{"compound": "α-cristobalite SiO₂(101) with 4.9 single Si-OH groups per nm²", "system": "etch step (*O)3Si(OH) + HF(g) → (*O)2SiF(OH) + *OH (HF breaking the Si-O back bond, with a neighbouring group of the surface as the proton's relay), simulation cell with a 1.63 nm² cross-section parallel to the surface", "method": "ωB97M-V//r²SCAN+rVV10", "remark": "r2SCAN+rVV10 missed its lab check on barriers; a lower path may exist", "activation energy from the adsorbed state [eV]": 2.17, "energy of the TS referenced to the separated reactants [eV]": 1.54, "transition-state energy relative to the final state, E_TS − E_FS [eV]": 1.30}
{"compound": "amorphous InGaZnO4 of low density (5.53 g/cm³)", "system": "O atom (bonded to 3 In and 1 Ga; 2.72 Å from the defect) at an O vacancy (charge +2; the missing O was bonded to 2 Ga and 3 Zn; nearest metals Zn at 2.1 Å, Ga at 2.2 Å, Zn at 2.4 Å, Zn at 2.4 Å and Ga at 2.8 Å)", "method": "r2SCAN meta-GGA", "remark": "such values missed their lab check; a learned potential made the glass; includes a lasting rearrangement of the glass", "electric quadrupole coupling constant C_Q of the O-17 nucleus [MHz]": -2.98, "quadrupolar asymmetry parameter η_Q": 0.73}